Calculated properties

| Compound | Case | Functional | Remark | C_Q (e²qQ/h) of ¹⁷O [MHz] |
|---|---|---|---|---|
| amorphous InGaZnO4 of low density (4.75 g/cm³) | O atom (bonded to 1 In, 1 Ga and 2 Zn; 3.60 Å from the defect) at interstitial H (charge +1; as a hydroxyl; nearest metals In at 2.5 Å, In at 2.6 Å, In at 2.7 Å, Zn at 2.9 Å and Ga at 3.2 Å) | HSE06 on r2SCAN geometries | such values missed their lab check; a learned potential made the glass | 3.41 |